DFT results

Task: estimate the r2SCAN meta-GGA result for the Sr2CaAu (010) surface (Pnma, orthorhombic) (15.5 Å film).
Answer: surface energy γ 0.46 J/m2

Q: What does r2SCAN meta-GGA give for the AgCuAu2Sn2 (100) surface (Immm, orthorhombic) (4.0 Å film)?
A: The mean distance to the closest neighbouring atom is 2.674 angstrom, the slab thickness d between the centres of the outermost atoms is 3.420 angstrom and the minimum interatomic distance is 2.630 angstrom.